Within G0W0@r²SCAN, Li2CrVO4 [C2/m] (start: r²SCAN) is found to have a r2SCAN+G0W0 band gap of 1.41 eV, a minimum spin-conserving direct band gap (r2SCAN+G0W0) of 1.68 eV, an energy separation between spin-up and spin-down conduction band edges from one-shot GW on r2SCAN of 0.78 eV and a quasiparticle spin splitting of the VB edge in r²SCAN-based G_0W_0 of 1.01 eV.

Within r²SCAN+rVV10, NaSbO2(OH)2 [P21/c] is found to have a formation energy from the elements of -1.5 eV/atom.